Computed values

Task: estimate the r2SCAN+rVV10 result for monoclinic (P21/c) Hf0.5Zr0.5O2 with Ca on 3.12% of the cation sites and Ta on 6.25% of the cation sites (stress-free, one quasi-random Zr15Hf14Ta2CaO64 cell).
Answer: effective coordination number of calcium 6.8, average bond length l_av of Ca 2.288 angstrom, effective coordination number of oxygen 3.4 and average bond length l_av of O 2.129 angstrom